DFT results

Pd21Ge8 (I4_1/a), (101) surface plane, Pd-terminated, with Pd3Ge beneath by r²SCAN -> outward relaxation of surface Pd atoms relative to the slab center -0.35 angstrom